Calculated properties

Q: What does r2SCAN give for TiTa6Nb2 (P-3m1)?
A: The atomic volume is 17.9 A^3/atom.

Task: estimate the r2SCAN result for rhombohedral MgNiGa6 (R-3m, #166).
Answer: atomic volume 17.7 A^3/atom

Q: What does r2SCAN give for rhombohedral ScZrNi2Sn2 (R3m, #160)?
A: The atomic volume is 19.2 A^3/atom.

Q: What does r2SCAN+rVV10 give for trigonal SrErInBr6 (P-31c, #163)?
A: The atomic volume is 36.5 A^3/atom.

Q: What does r2SCAN give for Na3YPu2S6 (C2/m)?
A: The atomic volume is 23.5 A^3/atom.

Task: estimate the r2SCAN result for tetragonal TaGeAs (P4/nmm, #129).
Answer: atomic volume 16.9 A^3/atom

Task: estimate the r2SCAN+rVV10 result for orthorhombic Ba2SnSbSe5 (Cmc2_1, #36).
Answer: atomic volume 30.4 A^3/atom

Q: What does r2SCAN give for ZrTiSi2Se2 (P4mm)?
A: The atomic volume is 18.1 A^3/atom.